When MnAs2Te4 in C2/m is calculated with r2SCAN+rVV10, the bulk modulus is 29 GPa.
When KEuPO4 in Pnma is calculated with r2SCAN meta-GGA, the bulk modulus is 70 GPa.